Calculated properties

Q: What does r2SCAN+rVV10 give for La$_{4}$GaTe$_{2}$Se in P2/m, #10?
A: The absorption of a small sphere in water (400 to 700 nm) is 19 μm²/μm³ and the absorption of a small sphere in water (700 to 1350 nm) is 12 μm²/μm³.

Task: estimate the r²SCAN result for ZrTaNb in I4mm, #107.
Answer: absorption of a small sphere in water (400 to 700 nm) 16 μm²/μm³ and absorption of a small sphere in water (700 to 1350 nm) 4.0 μm²/μm³

Task: estimate the r²SCAN result for Ca$_{2}$AgIn in P4/mmm, #123.
Answer: absorption of a small sphere in water (400 to 700 nm) 31 μm²/μm³ and absorption of a small sphere in water (700 to 1350 nm) 8.7 μm²/μm³

Task: estimate the r²SCAN result for Ta$_{2}$CrCo$_{3}$ in R$\bar{3}$m, #166.
Answer: absorption of a small sphere in water (400 to 700 nm) 10 μm²/μm³ and absorption of a small sphere in water (700 to 1350 nm) 3.7 μm²/μm³

Task: estimate the r2SCAN+rVV10 result for Th$_{6}$As$_{2}$P$_{3}$S in C2/m, #12.
Answer: absorption of a small sphere in water (400 to 700 nm) 20 μm²/μm³ and absorption of a small sphere in water (700 to 1350 nm) 14 μm²/μm³

Task: estimate the r²SCAN result for CaPt4P2 in P42/mnm.
Answer: absorption of a small sphere in water (400 to 700 nm) 20 μm²/μm³ and absorption of a small sphere in water (700 to 1350 nm) 5.4 μm²/μm³

Task: estimate the r²SCAN result for La$_{2}$Pd$_{6}$Si in Immm, #71.
Answer: absorption of a small sphere in water (400 to 700 nm) 16 μm²/μm³ and absorption of a small sphere in water (700 to 1350 nm) 5.7 μm²/μm³

Task: estimate the r²SCAN result for ScNbSb in I4/mmm, #139.
Answer: absorption of a small sphere in water (400 to 700 nm) 18 μm²/μm³ and absorption of a small sphere in water (700 to 1350 nm) 5.5 μm²/μm³